| crystal | space group | functional | electron-phonon coupling constant |
|---|---|---|---|
| AuAgBa | P-6m2 | linear response in PBEsol | 0.25 |
| ThCr2Si2-type Ru<sub>2</sub>BaAs<sub>2</sub> | - | linear response in PBEsol | 0.21 |
| B2 BeCu | - | linear response in PBEsol | 0.32 |
| ZrThP<sub>2</sub> | R-3m | linear response in PBEsol | 0.35 |